First-principles data

Task: estimate the r2SCAN result for FeTbGe2 (P21/m, No. 11).
Answer: mean Bader basin volume (Tb) 17.7 Å³, mean Bader basin volume (Fe) 13.6 Å³ and mean Bader basin volume (Ge) 20.9 Å³